DFT results

Compound; Symmetry; Case; Functional; Remark; Result
aluminium diboride; -; slab cut parallel to the (11-20) plane, about 8 Å thick; DFT-PBEsol; -; "unit cell dimension a 3.253 Å; b-axis length 5.195 Å; mean nearest-neighbour distance 1.906 Å; vertical distance between the top and bottom atoms 6.399 Å"
AuCd-type MoPt; -; (110) facet, 4.6 Å film; DFT (LDA); doubtful: it includes the strain energy of another functional's geometry; surface energy σ 3.01 J m-2
CaBi2S4; -; point defect v_S[0] (6-fold site) in a sheet, 28-atom cell, from the pure elements; DFT-r2SCAN; -; energy of formation 3.31 eV
LaNiN; P4_2/mmc; -; DFT-r2SCAN; -; "unit cell dimension a 3.690 Å; c 7.247 Å"